{"compound": "CuPt-ordered GaP₀.₅As₀.₅", "space_group": "R3m, rhombohedral", "system": "at 1.5 GPa", "method": "PBEsol", "hole mass (harmonic mean over directions) [m_e]": 0.150}
{"compound": "TaYCdSrO₆", "space_group": "F4̄3m, cubic", "method": "SCAN+rVV10", "hole mass (harmonic mean over directions) [m_e]": 0.603}
{"compound": "Mo2W2S7Te", "space_group": "P3m1", "system": "+1.6% uniaxial strain along [11-20]", "method": "GFN1-xTB (tight binding)", "hole mass (harmonic mean over directions) [m_e]": 0.871}
{"compound": "SnMnAgTlCl₆", "space_group": "R3, rhombohedral", "method": "MS2", "hole mass (harmonic mean over directions) [m_e]": 0.839, "largest spin moment on one atom [μB]": 4.383}
{"compound": "SiBiSe3", "space_group": "R-3", "method": "PBEsol+D3", "hole mass (harmonic mean over directions) [m_e]": 0.699}
{"compound": "LiYTi2O6", "space_group": "R3", "system": "on the lattice of LiScTi2O6", "method": "HSE06", "remark": "doubtful", "hole mass (harmonic mean over directions) [m_e]": 3.035}
{"compound": "InSbSSe₂", "space_group": "P3m1, trigonal", "system": "+1% uniaxial strain parallel to [112̄0]", "method": "r2SCAN+D3(BJ)", "hole mass (harmonic mean over directions) [m_e]": 0.542, "median energy of the optical transitions [eV]": 3.438, "energy relative to the unstrained cell [meV/atom]": 0.442, "uniaxial stress, positive in tension [GPa]": 0.584}
{"compound": "YAgTe2", "space_group": "C2/m", "method": "r2SCAN", "hole mass (harmonic mean over directions) [m_e]": 0.302, "shear modulus (Hill average) [GPa]": 17.36, "Young's modulus (Hill average) [GPa]": 44.66, "Poisson's ratio (Hill average)": 0.286, "longitudinal speed of sound in a polycrystal [km/s]": 3.102}
{"compound": "MoSrSe₄", "space_group": "I4₁/amd, tetragonal", "method": "LAK", "hole mass (harmonic mean over directions) [m_e]": 1.619}
{"compound": "C₁₂H₁₂Se₄", "space_group": "C2/m, monoclinic", "system": "at 4.5 GPa", "method": "rVV10", "remark": "doubtful", "hole mass (harmonic mean over directions) [m_e]": 0.940}
{"compound": "CdBaNH", "space_group": "P6₃mc, hexagonal", "method": "r2SCAN", "hole mass (harmonic mean over directions) [m_e]": 1.203, "median energy of the optical transitions [eV]": 4.511}
{"compound": "Bi₄MgO₈", "space_group": "P1̄, triclinic", "method": "LDA", "hole mass (harmonic mean over directions) [m_e]": 1.205}